Zn$_2$ZrSiO$_6$ (R3) was studied in DFT-PBEsol, where its mass per unit volume equals 5.717 g/cm3, its mean nearest-neighbour distance equals 1.864 angstrom, its unit-cell edge length a equals 5.065 angstrom, its c-axis lattice parameter equals 13.57 angstrom and its avg. NN distance at the Zr site (6 neighbors) equals 2.094 angstrom.

YScAuGa (P$\bar{4}$3m) ((001)-plane biaxial strain: -1.6%) was studied in DFT-PBEsol, where its mass per unit volume equals 8.189 g/cm3, its mean nearest-neighbour distance equals 2.946 angstrom, its minimum first-shell coordination distance d$_{min}$ of Au equals 2.935 angstrom, its maximum first-shell Au–neighbour separation r$_{max}$ equals 3.021 angstrom and its strain component in the direction normal to (001) equals 2.342 %.

Within DFT-PBE, SiC (P-6m2) is found to have a mass per unit volume of 3.632 g/cm3, a mean nearest-neighbour distance of 2.097 angstrom, a unit-cell edge length a of 2.865 angstrom, a c-axis lattice parameter of 2.579 angstrom and a minimum nearest-neighbour distance for Si of 2.097 angstrom. Measurements on SiC (alpha, P63mc) find a density of 3.15 g/cm³ (single crystal).

Within DFT-PBEsol, GeCd$_2$Zn$_5$O$_8$ (P3m1) is found to have a mass per unit volume of 5.906 g/cm3, a mean nearest-neighbour distance of 2.015 angstrom, a unit-cell edge length a of 3.312 angstrom, a c-axis lattice parameter of 22.27 angstrom and an avg. NN distance at the Ge site (4 neighbors) of 2.173 angstrom.

Li$_{16}$Sb$_2$N$_8$O (R$\bar{3}$) was studied in DFT-PBE, where its mass per unit volume equals 3.002 g/cm3, its mean nearest-neighbour distance equals 2.019 angstrom, its unit-cell edge length a equals 6.010 angstrom, its c-axis lattice parameter equals 25.60 angstrom and its avg. NN distance at the Sb site (4 neighbors) equals 2.032 angstrom.

Within DFT-r2SCAN, LiPdGa$_2$ (P4/mmm) (ordered P4/mmm structure with 33% unlike-atom pairs) is found to have a mass per unit volume of 7.312 g/cm3 and a mean nearest-neighbour distance of 2.658 angstrom.

ReTe$_2$ (Pa$\bar{3}$) ((110)-plane biaxial strain: -0.8%) was studied in DFT-PBE, where its mass per unit volume equals 10.47 g/cm3, its mean nearest-neighbour distance equals 2.693 angstrom, its minimum first-shell coordination distance d$_{min}$ of Te equals 2.691 angstrom, its maximum first-shell Te–neighbour separation r$_{max}$ equals 3.016 angstrom and its strain component in the direction normal to (110) equals 0.601 %. When unstrained ReTe2 (orthorhombic, Pbca) is measured, the density is 9.712 g/cm³ (calculated from lattice constants).

Na2PdI6 (I4/mmm, tetragonal) was studied in DFT-r2SCAN, where its mass per unit volume equals 4.530 g/cm3, its mean nearest-neighbour distance equals 2.964 angstrom, its unit-cell edge length a equals 8.716 angstrom, its c-axis lattice parameter equals 8.819 angstrom and its avg. NN distance at the Na site (8 neighbors) equals 3.814 angstrom.

Within DFT-PBEsol, Rb$_2$TiCl$_4$Br$_2$ (Imm2) is found to have a mass per unit volume of 3.358 g/cm3, a mean nearest-neighbour distance of 2.644 angstrom, a unit-cell edge length a of 7.183 angstrom, a unit-cell edge length b of 10.04 angstrom, a c-axis lattice parameter of 7.137 angstrom and an avg. NN distance at the Rb site (12 neighbors) of 3.573 angstrom.

Pt$_3$Hg$_3$Ga$_2$ (Pmm2) was studied in DFT-PBEsol, where its mass per unit volume equals 15.19 g/cm3, its mean nearest-neighbour distance equals 2.653 angstrom, its unit-cell edge length a equals 3.973 angstrom, its unit-cell edge length b equals 6.622 angstrom, its c-axis lattice parameter equals 5.513 angstrom and its avg. NN distance at the Hg site (12 neighbors) equals 3.034 angstrom.

Within DFT-PBE, cuprite (Cu$_2$O) ((110)-plane biaxial strain: +0.8%) is found to have a mass per unit volume of 5.930 g/cm3, a mean nearest-neighbour distance of 1.867 angstrom, a minimum first-shell coordination distance d$_{min}$ of Cu of 1.866 angstrom, a maximum first-shell Cu–neighbour separation r$_{max}$ of 1.868 angstrom and a strain component in the direction normal to (110) of -1.397 %. In experiments on unstrained Cu2O (cuprite, Pn-3m), the density is 6.1 g/cm³ (specific gravity).

ordered Hf$_{0.5}$Ti$_{0.5}$C (P$\bar{6}$m2) was studied in DFT-PBEsol, where its mass per unit volume equals 9.476 g/cm3, its mean nearest-neighbour distance equals 2.171 angstrom, its unit-cell edge length a equals 3.245 angstrom, its c-axis lattice parameter equals 4.812 angstrom and its avg. NN distance at the C site (12 neighbors) equals 2.598 angstrom.

Within DFT-PBE, BiSbS3 (C2) is found to have a mass per unit volume of 4.914 g/cm3, a mean nearest-neighbour distance of 2.538 angstrom, a unit-cell edge length a of 10.38 angstrom, a unit-cell edge length b of 8.229 angstrom, a c-axis lattice parameter of 6.973 angstrom and a β (conventional cell) of 104.3 deg.

Within r²SCAN+rVV10, Nb2S3Te (P3m1) is found to have a mass per unit volume of 5.311 g/cm3, a mean nearest-neighbour distance of 2.528 angstrom, a unit-cell edge length a of 3.422 angstrom, a c-axis lattice parameter of 12.63 angstrom and an avg. NN distance at the Nb site (6 neighbors) of 2.559 angstrom.

ordered Zn$_{0.25}$Cd$_{0.75}$Te (P$\bar{4}$3m) (-1.2% strain applied along the [110] axis) was studied in DFT (LDA), where its mass per unit volume equals 6.038 g/cm3, its mean nearest-neighbour distance equals 2.674 angstrom, its minimum first-shell coordination distance d$_{min}$ of Zn equals 2.614 angstrom, its maximum first-shell Zn–neighbour separation r$_{max}$ equals 2.620 angstrom and its mean strain normal to the load axis equals 0.398 %.

CaC2-type BaC$_2$ was studied in DFT-PBE, where its mass per unit volume equals 3.794 g/cm3, its mean nearest-neighbour distance equals 1.844 angstrom, its unit-cell edge length a equals 4.408 angstrom, its c-axis lattice parameter equals 7.269 angstrom and its avg. NN distance at the Ba site (10 neighbors) equals 3.145 angstrom. In experiments on it, the density is 3.895 g/cm³ (tetragonal, X-ray) and a = 4.4, c = 7.06 Å (C11 type).

V$_2$Nb (P$\bar{3}$m1) was studied in DFT-PBE, where its mass per unit volume equals 6.938 g/cm3, its mean nearest-neighbour distance equals 2.654 angstrom, its unit-cell edge length a equals 2.843 angstrom, its c-axis lattice parameter equals 13.32 angstrom and its avg. NN distance at the V site (12 neighbors) equals 2.747 angstrom.

Within DFT-PBEsol, NaFeO2 (C2/m) is found to have a mass per unit volume of 4.427 g/cm3, a mean nearest-neighbour distance of 2.090 angstrom, a unit-cell edge length a of 5.329 angstrom, a unit-cell edge length b of 2.951 angstrom, a c-axis lattice parameter of 5.587 angstrom and a β (conventional cell) of 108.9 deg. In experiments on NaFeO2 (phase not stated), the density is 4.05 g/cm³.

Within DFT-PBEsol, CoZnO$_2$ (R$\bar{3}$m) (initial structure: R$\bar{3}$m) is found to have a mass per unit volume of 6.902 g/cm3, a mean nearest-neighbour distance of 2.110 angstrom, a unit-cell edge length a of 2.931 angstrom, a c-axis lattice parameter of 15.17 angstrom and a minimum nearest-neighbour distance for Co of 2.115 angstrom.

Fe$_3$Co$_2$Mn (P4/mmm) was studied in DFT-PBE, where its mass per unit volume equals 8.261 g/cm3, its mean nearest-neighbour distance equals 2.452 angstrom, its unit-cell edge length a equals 2.831 angstrom, its c-axis lattice parameter equals 8.536 angstrom and its avg. NN distance at the Mn site (12 neighbors) equals 2.576 angstrom.

Within DFT-PBEsol, 2H-GaSb (remark: doubtful) is found to have a mass per unit volume of 5.575 g/cm3. Experiment gives GaSb (zincblende, F-43m) a density of 5.614 g/cm³.

Within DFT-PBEsol, TlGaTe$_2$ (I4/mcm) is found to have a mass per unit volume of 7.896 g/cm3, a mean nearest-neighbour distance of 3.028 angstrom, a unit-cell edge length a of 7.919 angstrom, a c-axis lattice parameter of 7.101 angstrom and an avg. NN distance at the Tl site (4 neighbors) of 2.920 angstrom. In the lab, it shows a = 8.43, c = 6.858 Å (TlSe type, 298 K, X-ray powder diffraction).

Within DFT-PBEsol, Cs$_2$GeCl$_6$ (Fm$\bar{3}$m) ((001)-plane biaxial strain: -1.5%) is found to have a mass per unit volume of 3.500 g/cm3, a mean nearest-neighbour distance of 2.589 angstrom, a minimum first-shell coordination distance d$_{min}$ of Cs of 3.565 angstrom, a maximum first-shell Cs–neighbour separation r$_{max}$ of 3.613 angstrom and a strain component in the direction normal to (001) of 1.410 %. Experimentally, unstrained Cs2GeCl6 ((NH4)2PtCl6 type, Fm-3m) has a density of 3.45 g/cm³ (single crystal).

CaSbBr (Fmmm) was studied in DFT-PBE, where its mass per unit volume equals 4.465 g/cm3, its mean nearest-neighbour distance equals 2.939 angstrom, its unit-cell edge length a equals 6.947 angstrom, its unit-cell edge length b equals 8.993 angstrom, its c-axis lattice parameter equals 11.51 angstrom and its avg. NN distance at the Ca site (4 neighbors) equals 2.976 angstrom.